Calculated properties

low-density amorphous InGaZnO₄ (5.53 g/cm³), H atom (of a hydroxyl; nearest O at 1.020 and 1.55 Å; its O has Zn at 1.98 Å (which has 4 O), In at 2.15 Å (5 O), In at 2.49 Å (6 O)) at interstitial H (charge +1; as a hydroxyl; nearest metals Zn at 2.3 Å, Ga at 2.5 Å, In at 2.6 Å, Zn at 2.8 Å and In at 2.9 Å)
functional: LAK on r2SCAN geometries
remark: such values missed their lab check, which had only other elements; a learned potential made the glass
²H QCC (C_Q): 0.148 MHz
asymmetry ηQ of the quadrupole coupling tensor: 0.05